Relaxed structures from a DFT study of these cases:
- bis(hexafluoroacetylacetonato)copper adsorbed on a full inhibitor layer of (dimethylamino)trimethylsilane (bound by SiMe3(NMe2) → SiC5H14N* + ½ H2; 1.9 per nm²) on bare Ru(0001)
- the reaction Cu(hfac)2 → C10HCuF12O4* + H* (by C-H scission; Cu(hfac)2 = bis(hexafluoroacetylacetonato)copper) at a full inhibitor layer of (dimethylamino)trimethylsilane (bound by SiMe3(NMe2) → SiC5H14N* + ½ H2; 1.9 per nm²) on bare Ru(0001)
- the reaction [C5H14NSi]* + Cu(hfac)2 → hfac* + [C5H14NSi]Cu(hfac)* (Cu(hfac)2 = bis(hexafluoroacetylacetonato)copper) at a full inhibitor layer of (dimethylamino)trimethylsilane (bound by SiMe3(NMe2) → SiC5H14N* + ½ H2; 1.9 per nm²) on bare Ru(0001)
- bis(hexafluoroacetylacetonato)copper adsorbed on a full inhibitor layer of (dimethylamino)trimethylsilane (bound by SiMe3(NMe2) → SiC5H14N* + ½ H2; 1.9 per nm²), less one molecule per cell, on bare Ru(0001)
- the reaction Cu(hfac)2 → Cu(hfac)* + hfac* (Cu(hfac)2 = bis(hexafluoroacetylacetonato)copper) at a full inhibitor layer of (dimethylamino)trimethylsilane (bound by SiMe3(NMe2) → SiC5H14N* + ½ H2; 1.9 per nm²), less one molecule per cell, on bare Ru(0001)

They can include metastable forms and reference structures, such as a clean host or a free molecule. Learned potentials proposed many of the starting structures, and made any amorphous part.

A slab (C25CuF12H44N3O4Ru100Si3), relaxed in r2SCAN+rVV10 with the first 50 atoms held:
192
Lattice="13.485 0 0 -6.7425 11.6784 0 0 0 30" pbc="T T F"
Ru 0 1.557 6
Ru 2.697 1.557 6
Ru 5.394 1.557 6
Ru 8.091 1.557 6
Ru 10.788 1.557 6
Ru -1.349 3.893 6
Ru 1.348 3.893 6
Ru 4.045 3.893 6
Ru 6.742 3.893 6
Ru 9.439 3.893 6
Ru -2.697 6.229 6
Ru 0 6.229 6
Ru 2.697 6.229 6
Ru 5.394 6.229 6
Ru 8.091 6.229 6
Ru -4.046 8.564 6
Ru -1.349 8.564 6
Ru 1.348 8.564 6
Ru 4.045 8.564 6
Ru 6.742 8.564 6
Ru -5.394 10.9 6
Ru -2.697 10.9 6
Ru 0 10.9 6
Ru 2.697 10.9 6
Ru 5.394 10.9 6
Ru 1.348 0.779 8.126
Ru 4.045 0.779 8.126
Ru 6.742 0.779 8.126
Ru 9.439 0.779 8.126
Ru 12.136 0.779 8.126
Ru 0 3.114 8.126
Ru 2.697 3.114 8.126
Ru 5.394 3.114 8.126
Ru 8.091 3.114 8.126
Ru 10.788 3.114 8.126
Ru -1.349 5.45 8.126
Ru 1.348 5.45 8.126
Ru 4.045 5.45 8.126
Ru 6.742 5.45 8.126
Ru 9.439 5.45 8.126
Ru -2.697 7.786 8.126
Ru 0 7.786 8.126
Ru 2.697 7.786 8.126
Ru 5.394 7.786 8.126
Ru 8.091 7.786 8.126
Ru -4.046 10.121 8.126
Ru -1.349 10.121 8.126
Ru 1.348 10.121 8.126
Ru 4.045 10.121 8.126
Ru 6.742 10.121 8.126
Ru 2.705 1.556 10.239
Ru -1.345 3.894 10.238
Ru -2.698 6.227 10.244
Ru 0.004 6.229 10.236
Ru 6.748 8.549 10.23
Ru -4.048 8.562 10.249
Ru -1.345 8.569 10.248
Ru 1.353 8.563 10.246
Ru -2.682 10.895 10.219
Ru 0.003 10.886 10.246
Ru 2.698 10.899 10.244
Ru 0.012 1.573 10.261
Ru 5.392 1.558 10.259
Ru 8.102 1.561 10.258
Ru 10.788 1.551 10.257
Ru 1.342 3.888 10.269
Ru 4.049 3.897 10.255
Ru 6.738 3.892 10.256
Ru 9.432 3.894 10.254
Ru 2.7 6.235 10.269
Ru 5.394 6.217 10.257
Ru 8.091 6.222 10.252
Ru 4.026 8.565 10.278
Ru -5.382 10.909 10.264
Ru 5.387 10.892 10.266
Ru 1.285 0.787 12.336
Ru 4.058 0.763 12.315
Ru 6.775 0.787 12.295
Ru 9.428 0.79 12.286
Ru 12.169 0.773 12.298
Ru 2.715 3.11 12.302
Ru 5.376 3.097 12.287
Ru 8.093 3.093 12.291
Ru 10.751 3.12 12.291
Ru 1.353 5.449 12.278
Ru 4.036 5.413 12.285
Ru -1.368 5.502 12.27
Ru 9.466 5.461 12.281
Ru -2.695 7.757 12.28
Ru -0.034 7.8 12.286
Ru 5.412 7.777 12.289
Ru 8.063 7.781 12.341
Ru -4.013 10.122 12.32
Ru 1.325 10.111 12.281
Ru 6.776 10.079 12.273
Ru -0.054 3.178 12.376
Ru 6.767 5.402 12.399
Ru 2.682 7.765 12.382
Ru -1.344 10.12 12.372
Ru 4.012 10.125 12.361
C -2.531 10.825 14.024
C 6.809 8.232 14.071
H 4.03 0.271 14.201
C 0.248 0.583 14.225
H 5.686 7.971 14.187
H -3.575 10.36 14.213
H 12.598 0.531 14.275
H 6.968 0.819 14.39
O 4.074 10.305 14.437
H 2.726 3.3 14.537
H 11.099 3.982 14.494
O 2.603 7.326 14.47
H 6.857 9.243 14.52
N -0.371 3.37 14.609
H 11.321 2.215 14.663
N 6.804 5.369 14.717
H -0.667 5.46 14.741
H -6.205 11.318 14.704
H 5.038 4.214 14.814
H 1.032 4.948 14.784
H 9.841 6.299 14.792
H 7.219 3.308 14.865
H 8.655 4.341 14.907
H 4.771 5.96 14.869
C -1.79 3.189 14.981
H 1.013 10.984 14.96
C 0.024 4.693 15.119
H 3.059 1.693 15.184
C 7.623 4.254 15.245
C 5.428 5.157 15.213
H -1.422 8.015 15.206
C 7.309 0.246 15.287
Si 0.65 2.046 15.299
C 2.435 2.574 15.32
Si 7.457 6.969 15.288
H 0.134 8.82 15.271
H 5.223 1.806 15.524
H -3.779 7.872 15.532
C 9.299 6.858 15.561
C 3.795 10.009 15.626
C 2.771 7.697 15.662
Si -1.733 10.399 15.697
H 8.067 0.87 15.77
C -0.847 8.77 15.753
H 11.543 3.285 16.064
N 6.168 0.022 16.187
F 10.833 0.607 16.211
H -0.009 4.718 16.214
C 3.195 8.902 16.216
H 2.695 3.037 16.274
H 7.6 4.227 16.345
H 5.401 5.113 16.309
F 2.699 5.394 16.268
C 5.543 1.339 16.464
H 9.519 6.428 16.544
C 4.351 11.031 16.618
C 2.439 6.631 16.724
F 5.695 10.895 16.694
H -0.715 8.439 16.787
H 6.274 1.986 16.95
H -3.73 9.57 16.884
H -3.746 11.328 16.859
C 6.732 7.349 16.975
H 5.656 7.532 16.954
C -3.098 10.456 16.98
H 4.685 1.221 17.123
C 0.228 1.879 17.12
F 1.135 6.67 17.064
H -0.816 1.676 17.342
H 3.155 8.938 17.295
H 7.206 8.26 17.354
H 0.817 1.063 17.551
H 0.519 2.793 17.646
H 6.932 6.558 17.703
Cu 0.286 11.066 17.786
F 3.142 6.779 17.857
F 3.88 10.918 17.867
H -2.698 10.46 17.997
O 8.048 1.185 18.282
F 10.492 2.646 18.519
O 0.995 10.107 19.201
C 8.777 1.215 19.295
F 8.711 3.589 19.313
C 9.537 2.543 19.471
C 1.787 10.574 20.069
C 9.023 0.189 20.219
F 3.029 8.594 20.342
F 10.139 2.673 20.659
H 9.693 0.385 21.04
C 2.29 9.486 21.028
F 1.266 8.825 21.58
F 3.052 9.965 22.021

A slab (C15H42N3Ru100Si3), relaxed in r2SCAN+rVV10 with the first 50 atoms held:
163
Lattice="13.485 0 0 -6.7425 11.6784 0 0 0 25" pbc="T T F"
Ru 0 1.557 6
Ru 2.697 1.557 6
Ru 5.394 1.557 6
Ru 8.091 1.557 6
Ru 10.788 1.557 6
Ru -1.349 3.893 6
Ru 1.348 3.893 6
Ru 4.045 3.893 6
Ru 6.742 3.893 6
Ru 9.439 3.893 6
Ru -2.697 6.229 6
Ru 0 6.229 6
Ru 2.697 6.229 6
Ru 5.394 6.229 6
Ru 8.091 6.229 6
Ru -4.046 8.564 6
Ru -1.349 8.564 6
Ru 1.348 8.564 6
Ru 4.045 8.564 6
Ru 6.742 8.564 6
Ru -5.394 10.9 6
Ru -2.697 10.9 6
Ru 0 10.9 6
Ru 2.697 10.9 6
Ru 5.394 10.9 6
Ru 1.348 0.779 8.126
Ru 4.045 0.779 8.126
Ru 6.742 0.779 8.126
Ru 9.439 0.779 8.126
Ru 12.136 0.779 8.126
Ru 0 3.114 8.126
Ru 2.697 3.114 8.126
Ru 5.394 3.114 8.126
Ru 8.091 3.114 8.126
Ru 10.788 3.114 8.126
Ru -1.349 5.45 8.126
Ru 1.348 5.45 8.126
Ru 4.045 5.45 8.126
Ru 6.742 5.45 8.126
Ru 9.439 5.45 8.126
Ru -2.697 7.786 8.126
Ru 0 7.786 8.126
Ru 2.697 7.786 8.126
Ru 5.394 7.786 8.126
Ru 8.091 7.786 8.126
Ru -4.046 10.121 8.126
Ru -1.349 10.121 8.126
Ru 1.348 10.121 8.126
Ru 4.045 10.121 8.126
Ru 6.742 10.121 8.126
Ru 2.704 1.556 10.239
Ru -1.344 3.891 10.247
Ru -2.698 6.228 10.244
Ru 0.002 6.228 10.242
Ru 6.746 8.548 10.229
Ru -1.346 8.57 10.245
Ru 1.347 8.564 10.249
Ru 4.035 8.563 10.25
Ru -2.683 10.893 10.223
Ru -0.001 10.892 10.244
Ru 2.697 10.9 10.246
Ru 0.011 1.576 10.261
Ru 5.394 1.558 10.267
Ru 8.099 1.56 10.257
Ru 10.786 1.553 10.261
Ru 1.34 3.887 10.265
Ru 4.046 3.898 10.253
Ru 6.736 3.89 10.256
Ru 9.433 3.892 10.254
Ru 2.696 6.227 10.257
Ru 5.394 6.222 10.261
Ru 8.088 6.221 10.255
Ru -4.05 8.558 10.25
Ru -5.385 10.911 10.261
Ru 5.389 10.895 10.251
Ru 1.282 0.789 12.338
Ru 4.05 0.766 12.327
Ru 6.777 0.791 12.312
Ru 9.45 0.767 12.295
Ru 12.152 0.755 12.323
Ru 2.718 3.115 12.3
Ru 5.367 3.094 12.289
Ru 8.099 3.095 12.294
Ru 10.752 3.117 12.29
Ru 4.009 5.445 12.294
Ru -1.369 5.496 12.275
Ru 1.365 5.476 12.293
Ru 9.468 5.456 12.284
Ru -2.697 7.752 12.283
Ru -0.004 7.793 12.296
Ru 2.684 7.789 12.304
Ru 5.383 7.794 12.314
Ru 8.059 7.775 12.343
Ru -4.022 10.118 12.317
Ru 1.359 10.097 12.291
Ru 3.994 10.131 12.296
Ru 6.755 10.079 12.274
Ru -0.037 3.183 12.402
Ru 6.756 5.395 12.393
Ru -1.358 10.12 12.367
C -2.577 10.806 14.004
C 6.814 8.198 14.081
H 3.991 0.253 14.206
C 0.205 0.527 14.193
H 5.68 7.982 14.199
H -3.625 10.337 14.194
H 12.544 0.529 14.257
H 7.189 0.773 14.46
H 6.902 9.201 14.536
H -2.259 4.096 14.617
H 2.81 2.989 14.691
N -0.283 3.355 14.705
N 6.744 5.328 14.724
H -6.293 11.243 14.666
H 11.335 2.329 14.802
H 4.972 4.185 14.781
H 9.799 6.232 14.818
H 7.14 3.261 14.858
H 8.584 4.281 14.907
H 1.271 4.793 14.905
H -0.367 5.461 14.868
H 4.708 5.932 14.881
H 0.977 10.831 14.992
C -1.705 3.281 15.105
H 0.032 8.716 15.142
C 7.55 4.202 15.243
C 0.244 4.63 15.238
C 5.361 5.117 15.206
Si 0.621 1.928 15.333
Si 7.418 6.915 15.288
H -1.533 7.947 15.299
C 7.333 0.105 15.359
C 2.4 2.434 15.548
C 9.251 6.773 15.596
H -3.817 7.783 15.603
H 3.028 1.553 15.678
C -0.894 8.726 15.725
Si -1.747 10.38 15.671
H 8.119 0.6 15.948
H 5.403 1.931 15.856
N -0.616 11.625 16.117
H -1.816 3.399 16.192
H 7.522 4.17 16.343
H 0.211 4.64 16.338
H 5.331 5.043 16.302
H 2.513 3.064 16.437
H 9.453 6.314 16.57
C 5.668 1.216 16.651
H -0.663 8.463 16.762
H -3.769 9.541 16.83
H 5.601 7.508 16.925
H -3.733 11.296 16.912
H 12.447 1.132 17.037
C 6.673 7.304 16.971
C -3.109 10.401 16.966
C -0.019 1.527 17.057
H 4.799 1.078 17.293
H 6.463 1.672 17.252
H 7.161 8.202 17.364
H 0.62 0.757 17.502
H 0 2.389 17.729
H 6.839 6.505 17.699
H -2.691 10.339 17.975

A slab (C20CuF12H30N2O4Ru100Si2), relaxed in r2SCAN+rVV10 with the first 50 atoms held:
171
Lattice="13.485 0 0 -6.7425 11.6784 0 0 0 27.5" pbc="T T F"
Ru 0 1.557 6
Ru 2.697 1.557 6
Ru 5.394 1.557 6
Ru 8.091 1.557 6
Ru 10.788 1.557 6
Ru -1.349 3.893 6
Ru 1.348 3.893 6
Ru 4.045 3.893 6
Ru 6.742 3.893 6
Ru 9.439 3.893 6
Ru -2.697 6.229 6
Ru 0 6.229 6
Ru 2.697 6.229 6
Ru 5.394 6.229 6
Ru 8.091 6.229 6
Ru -4.046 8.564 6
Ru -1.349 8.564 6
Ru 1.348 8.564 6
Ru 4.045 8.564 6
Ru 6.742 8.564 6
Ru -5.394 10.9 6
Ru -2.697 10.9 6
Ru 0 10.9 6
Ru 2.697 10.9 6
Ru 5.394 10.9 6
Ru 1.348 0.779 8.126
Ru 4.045 0.779 8.126
Ru 6.742 0.779 8.126
Ru 9.439 0.779 8.126
Ru 12.136 0.779 8.126
Ru 0 3.114 8.126
Ru 2.697 3.114 8.126
Ru 5.394 3.114 8.126
Ru 8.091 3.114 8.126
Ru 10.788 3.114 8.126
Ru -1.349 5.45 8.126
Ru 1.348 5.45 8.126
Ru 4.045 5.45 8.126
Ru 6.742 5.45 8.126
Ru 9.439 5.45 8.126
Ru -2.697 7.786 8.126
Ru 0 7.786 8.126
Ru 2.697 7.786 8.126
Ru 5.394 7.786 8.126
Ru 8.091 7.786 8.126
Ru -4.046 10.121 8.126
Ru -1.349 10.121 8.126
Ru 1.348 10.121 8.126
Ru 4.045 10.121 8.126
Ru 6.742 10.121 8.126
Ru -0.005 1.567 10.236
Ru 2.699 1.566 10.236
Ru 8.087 1.56 10.24
Ru 6.74 3.889 10.234
Ru -2.684 6.242 10.243
Ru 5.377 6.239 10.242
Ru -1.342 8.57 10.239
Ru 4.032 8.571 10.242
Ru -5.393 10.909 10.23
Ru 5.398 1.559 10.254
Ru 10.777 1.567 10.268
Ru -1.338 3.88 10.261
Ru 1.344 3.892 10.251
Ru 4.053 3.903 10.251
Ru 9.427 3.896 10.251
Ru 0.003 6.217 10.256
Ru 2.69 6.227 10.262
Ru 8.088 6.241 10.256
Ru -4.063 8.574 10.252
Ru 1.348 8.567 10.257
Ru 6.749 8.567 10.263
Ru -2.687 10.885 10.256
Ru 0.003 10.886 10.264
Ru 2.693 10.89 10.255
Ru 5.392 10.899 10.264
Ru 1.35 0.763 12.301
Ru 4.055 0.791 12.274
Ru 6.73 0.818 12.279
Ru 9.452 0.779 12.292
Ru 12.105 0.767 12.273
Ru 2.731 3.118 12.28
Ru 5.368 3.091 12.296
Ru 10.754 3.136 12.313
Ru 4.013 5.442 12.296
Ru 9.486 5.439 12.298
Ru -1.32 5.469 12.295
Ru 1.355 5.451 12.3
Ru 2.695 7.747 12.284
Ru -2.67 7.787 12.277
Ru -0.013 7.751 12.313
Ru 5.353 7.808 12.282
Ru -4.063 10.143 12.312
Ru 4.069 10.136 12.278
Ru 6.762 10.144 12.33
Ru 0.054 3.061 12.393
Ru 8.053 3.11 12.379
Ru 6.68 5.478 12.365
Ru 8.093 7.739 12.372
Ru -1.341 10.132 12.353
Ru 1.381 10.114 12.369
C -5.488 11.22 14.046
O 9.565 4.615 14.173
O 7.975 7.159 14.345
H 9.565 0.269 14.41
C 8.361 3.969 14.361
C 7.145 4.804 14.41
C 7.015 6.233 14.418
Cu -2.345 6.536 14.389
H 7.108 10.6 14.358
H -4.593 10.682 14.446
C -1.321 10.438 14.462
H 11.87 1.492 14.628
N 0.197 2.609 14.619
H 3.716 9.805 14.62
N 1.637 10.197 14.6
H 7.819 0.554 14.743
H -1.817 3.268 14.717
H 0.332 7.258 14.747
H 2.689 8.35 14.727
H -1.335 11.514 14.701
F 5.421 7.963 14.831
H -2.254 10.012 14.849
H 3.4 2.34 14.875
H 6.3 4.286 14.855
H 1.738 4.028 14.986
C 2.786 9.393 15.046
C 1.926 11.587 14.962
Si 1.193 1.125 15.145
C -1.208 2.424 15.05
H 0.082 4.663 15.1
C 0.724 3.81 15.324
F 4.772 5.937 15.285
C 5.856 6.736 15.261
Si 0.076 9.703 15.416
O -3.134 7.985 15.478
C 2.921 1.668 15.593
C 8.452 3.173 15.648
H 3.548 0.774 15.67
F 9.523 2.363 15.696
C 0.203 7.862 15.655
F 7.354 2.422 15.886
H 8.92 0.005 16.025
O -1.974 5.42 16.017
H -1.291 2.37 16.137
H 2.894 9.419 16.141
H -0.695 7.508 16.16
H 1.049 7.641 16.312
H 0.721 3.657 16.411
F 6.237 6.913 16.535
F 8.05 9.179 16.507
H 12.928 0.047 16.604
H 2.919 2.153 16.574
C 0.385 0.58 16.748
F 8.567 4.007 16.711
C -3.491 7.834 16.671
F -3.589 10.162 17.073
C 0.093 10.424 17.148
C -2.433 5.69 17.151
C -4.306 9.02 17.207
H -0.012 11.511 17.157
H -5.667 11.579 17.249
H 0.203 1.421 17.422
C -3.205 6.786 17.542
H -0.767 10.012 17.686
H 0.986 10.159 17.721
F 11.151 3.433 17.916
C -2.014 4.692 18.246
F -0.673 4.735 18.399
F -4.637 8.909 18.499
H -3.56 6.839 18.558
F -2.562 4.948 19.439

A slab (C20CuF12H30N2O4Ru100Si2), relaxed in r2SCAN+rVV10 with the first 50 atoms held:
171
Lattice="13.485 0 0 -6.7425 11.6784 0 0 0 27.5" pbc="T T F"
Ru 0 1.557 6
Ru 2.697 1.557 6
Ru 5.394 1.557 6
Ru 8.091 1.557 6
Ru 10.788 1.557 6
Ru -1.349 3.893 6
Ru 1.348 3.893 6
Ru 4.045 3.893 6
Ru 6.742 3.893 6
Ru 9.439 3.893 6
Ru -2.697 6.229 6
Ru 0 6.229 6
Ru 2.697 6.229 6
Ru 5.394 6.229 6
Ru 8.091 6.229 6
Ru -4.046 8.564 6
Ru -1.349 8.564 6
Ru 1.348 8.564 6
Ru 4.045 8.564 6
Ru 6.742 8.564 6
Ru -5.394 10.9 6
Ru -2.697 10.9 6
Ru 0 10.9 6
Ru 2.697 10.9 6
Ru 5.394 10.9 6
Ru 1.348 0.779 8.126
Ru 4.045 0.779 8.126
Ru 6.742 0.779 8.126
Ru 9.439 0.779 8.126
Ru 12.136 0.779 8.126
Ru 0 3.114 8.126
Ru 2.697 3.114 8.126
Ru 5.394 3.114 8.126
Ru 8.091 3.114 8.126
Ru 10.788 3.114 8.126
Ru -1.349 5.45 8.126
Ru 1.348 5.45 8.126
Ru 4.045 5.45 8.126
Ru 6.742 5.45 8.126
Ru 9.439 5.45 8.126
Ru -2.697 7.786 8.126
Ru 0 7.786 8.126
Ru 2.697 7.786 8.126
Ru 5.394 7.786 8.126
Ru 8.091 7.786 8.126
Ru -4.046 10.121 8.126
Ru -1.349 10.121 8.126
Ru 1.348 10.121 8.126
Ru 4.045 10.121 8.126
Ru 6.742 10.121 8.126
Ru 8.097 1.547 10.238
Ru 0.003 1.567 10.242
Ru 5.391 1.554 10.247
Ru 10.78 1.554 10.249
Ru 4.034 3.909 10.248
Ru 6.743 3.894 10.247
Ru 9.465 3.908 10.236
Ru 8.086 6.224 10.24
Ru -1.34 8.561 10.248
Ru 4.042 8.557 10.249
Ru 6.724 8.566 10.24
Ru 2.695 1.559 10.257
Ru -1.336 3.89 10.254
Ru 1.339 3.888 10.261
Ru -2.695 6.22 10.261
Ru 0.003 6.219 10.262
Ru 2.694 6.227 10.258
Ru 5.403 6.23 10.253
Ru -4.04 8.555 10.251
Ru 1.344 8.572 10.272
Ru -5.392 10.912 10.253
Ru -2.685 10.888 10.252
Ru 0.006 10.877 10.251
Ru 2.692 10.885 10.259
Ru 5.382 10.899 10.253
Ru 1.339 0.746 12.318
Ru 4.057 0.768 12.28
Ru 6.74 0.81 12.277
Ru 9.462 0.776 12.286
Ru 12.108 0.759 12.269
Ru 5.414 3.05 12.274
Ru 2.716 3.117 12.329
Ru 8.108 3.053 12.262
Ru 10.758 3.116 12.279
Ru -1.372 5.449 12.287
Ru 4.091 5.445 12.316
Ru 9.419 5.43 12.333
Ru 1.368 5.472 12.282
Ru -0.001 7.745 12.316
Ru -2.679 7.767 12.291
Ru 2.685 7.765 12.295
Ru 8.108 7.849 12.34
Ru -4.062 10.11 12.282
Ru -1.377 10.136 12.33
Ru 4.076 10.121 12.297
Ru 6.733 10.126 12.284
Ru -0.023 3.102 12.375
Ru 6.762 5.348 12.424
Ru 1.346 10.141 12.388
Ru 5.351 7.834 12.465
O 5.386 5.494 14.031
O 8.162 5.661 14.048
H 2.811 3.817 14.158
C 8.027 7.025 14.262
C 1.331 0.402 14.424
Cu 6.867 2.723 14.359
C 5.424 6.838 14.37
C 6.676 7.579 14.379
C -1.671 10.449 14.42
H 0.086 7.324 14.455
H 9.184 0.465 14.604
H 11.178 2.901 14.616
N -0.178 3.016 14.611
N 1.342 10.32 14.649
H 12.02 1.322 14.671
H -1.77 11.51 14.708
H -1.054 4.934 14.779
H 2.41 8.507 14.799
H -2.575 9.938 14.782
H 3.412 9.972 14.819
H -6.226 11.424 14.762
H -4.474 11.614 14.765
H 7.432 0.642 14.876
H 0.722 4.917 14.897
H 6.628 8.503 14.944
C 12.05 2.362 15.024
C 2.751 3.101 15.03
C 8.305 0.023 15.106
H 3.665 2.509 15.071
F -3.238 7.2 15.115
C -0.189 4.382 15.176
C 2.468 9.531 15.165
Si 1.233 2.05 15.251
Si -0.242 9.72 15.339
C 8.948 7.486 15.366
C -0.141 7.859 15.398
O 8.435 3.149 15.523
F 3.337 6.587 15.521
C 4.623 6.986 15.645
F -4.611 8.816 15.581
H 2.826 3.835 15.841
H -1.09 7.459 15.757
O 5.704 2.391 15.901
H 11.946 2.365 16.114
H 0.643 7.555 16.098
F 4.62 8.241 16.126
H 8.49 0.06 16.187
H -0.282 4.36 16.269
H 2.479 9.521 16.263
F 8.65 6.887 16.538
F 10.378 4.587 16.566
F 5.159 6.206 16.609
C 8.316 3.406 16.742
C 0.948 1.835 17.092
C 6.013 2.679 17.088
C -0.303 10.274 17.131
H -0.421 11.355 17.225
H 0.091 1.194 17.307
C 9.598 3.92 17.421
H 1.828 1.346 17.515
H 0.816 2.778 17.629
C 7.206 3.207 17.569
H -1.183 9.817 17.594
H 0.568 9.968 17.718
F 4.254 1.268 17.808
F 10.316 2.865 17.883
C 4.886 2.417 18.099
F 3.972 3.404 18.053
F 9.349 4.715 18.467
H 7.287 3.448 18.617
F 5.325 2.332 19.361

A slab (C20CuF12H30N2O4Ru100Si2), relaxed in r2SCAN+rVV10 with the first 50 atoms held:
171
Lattice="13.485 0 0 -6.7425 11.6784 0 0 0 27.5" pbc="T T F"
Ru 0 1.557 6
Ru 2.697 1.557 6
Ru 5.394 1.557 6
Ru 8.091 1.557 6
Ru 10.788 1.557 6
Ru -1.349 3.893 6
Ru 1.348 3.893 6
Ru 4.045 3.893 6
Ru 6.742 3.893 6
Ru 9.439 3.893 6
Ru -2.697 6.229 6
Ru 0 6.229 6
Ru 2.697 6.229 6
Ru 5.394 6.229 6
Ru 8.091 6.229 6
Ru -4.046 8.564 6
Ru -1.349 8.564 6
Ru 1.348 8.564 6
Ru 4.045 8.564 6
Ru 6.742 8.564 6
Ru -5.394 10.9 6
Ru -2.697 10.9 6
Ru 0 10.9 6
Ru 2.697 10.9 6
Ru 5.394 10.9 6
Ru 1.348 0.779 8.126
Ru 4.045 0.779 8.126
Ru 6.742 0.779 8.126
Ru 9.439 0.779 8.126
Ru 12.136 0.779 8.126
Ru 0 3.114 8.126
Ru 2.697 3.114 8.126
Ru 5.394 3.114 8.126
Ru 8.091 3.114 8.126
Ru 10.788 3.114 8.126
Ru -1.349 5.45 8.126
Ru 1.348 5.45 8.126
Ru 4.045 5.45 8.126
Ru 6.742 5.45 8.126
Ru 9.439 5.45 8.126
Ru -2.697 7.786 8.126
Ru 0 7.786 8.126
Ru 2.697 7.786 8.126
Ru 5.394 7.786 8.126
Ru 8.091 7.786 8.126
Ru -4.046 10.121 8.126
Ru -1.349 10.121 8.126
Ru 1.348 10.121 8.126
Ru 4.045 10.121 8.126
Ru 6.742 10.121 8.126
Ru 0.002 1.569 10.245
Ru 5.389 1.557 10.24
Ru 8.099 1.551 10.239
Ru 4.04 3.898 10.244
Ru 6.735 3.88 10.244
Ru 8.092 6.234 10.222
Ru -4.03 8.56 10.231
Ru -1.336 8.564 10.247
Ru 6.722 8.566 10.248
Ru 2.69 1.561 10.258
Ru 10.78 1.556 10.254
Ru -1.343 3.894 10.254
Ru 1.34 3.89 10.263
Ru 9.452 3.907 10.263
Ru -2.697 6.223 10.263
Ru 0.001 6.221 10.26
Ru 2.696 6.234 10.262
Ru 5.398 6.228 10.278
Ru 1.351 8.569 10.273
Ru 4.04 8.56 10.25
Ru -5.396 10.913 10.258
Ru -2.683 10.894 10.251
Ru 0.003 10.883 10.251
Ru 2.694 10.886 10.259
Ru 5.38 10.896 10.261
Ru 1.33 0.747 12.325
Ru 4.057 0.777 12.281
Ru 6.735 0.815 12.269
Ru 9.469 0.78 12.287
Ru 12.108 0.76 12.275
Ru 2.719 3.131 12.334
Ru 5.393 3.103 12.271
Ru 8.105 3.061 12.285
Ru 10.754 3.125 12.29
Ru 6.77 5.385 12.326
Ru -1.385 5.457 12.29
Ru 1.355 5.473 12.286
Ru 4.032 5.46 12.297
Ru -2.681 7.781 12.291
Ru 0.001 7.758 12.317
Ru 2.718 7.751 12.301
Ru 8.084 7.841 12.291
Ru -4.058 10.111 12.276
Ru -1.386 10.149 12.328
Ru 4.069 10.118 12.301
Ru 6.733 10.127 12.29
Ru -0.029 3.112 12.376
Ru 9.432 5.459 12.365
Ru 5.41 7.739 12.432
Ru 1.343 10.15 12.382
O 8.065 5.785 14.006
H 2.802 3.787 14.19
C 7.792 7.139 14.242
Cu 6.691 3.646 14.347
C 1.28 0.404 14.429
H 0.314 7.458 14.399
C -1.706 10.542 14.4
H 9.112 0.58 14.537
C 6.339 7.42 14.539
N -0.176 3.05 14.616
H 11.177 3.002 14.622
N 1.3 10.417 14.623
H 7.335 0.757 14.682
H 11.969 1.397 14.703
H -1.784 11.606 14.685
H -1.008 4.987 14.782
H -2.614 10.044 14.776
H 3.381 10.114 14.831
H -6.291 11.439 14.759
H -4.538 11.598 14.778
H 0.769 4.936 14.882
H 6.191 8.429 14.917
H 2.404 8.638 14.931
C 8.197 0.157 14.995
C 12.032 2.44 15.039
H 3.658 2.448 15.054
C 2.755 3.061 15.054
F -3.479 7.418 15.123
C -0.15 4.42 15.172
C 2.44 9.69 15.21
Si 1.21 2.049 15.269
O 5.656 5.212 15.305
C 5.569 6.45 15.271
C -0.179 7.924 15.28
Si -0.275 9.788 15.305
H -1.174 7.487 15.373
C 8.688 7.632 15.361
O 8.386 3.532 15.528
F -4.942 8.955 15.585
O 5.818 2.379 15.741
H 2.873 3.776 15.876
F 3.249 6.594 15.864
H 8.31 0.273 16.082
H 11.926 2.467 16.129
H 0.427 7.578 16.125
H -0.231 4.406 16.267
C 4.492 6.966 16.25
H 2.445 9.778 16.304
F 4.487 8.302 16.399
F 8.417 7.009 16.53
C 8.294 3.492 16.772
F 10.364 4.68 16.782
C 6.065 2.531 16.962
C 0.899 1.832 17.104
C -0.321 10.275 17.115
H 0.023 1.213 17.308
H -0.354 11.355 17.26
F 4.219 1.09 17.381
H 1.763 1.319 17.533
C 9.557 3.931 17.538
F 4.699 6.434 17.46
H 0.788 2.776 17.643
C 7.215 3.054 17.551
H -1.237 9.867 17.554
H 0.519 9.875 17.687
C 4.921 2.111 17.903
F 10.266 2.838 17.921
F 4.063 3.135 18.08
H 7.28 3.115 18.626
F 9.27 4.621 18.65
F 5.347 1.731 19.116
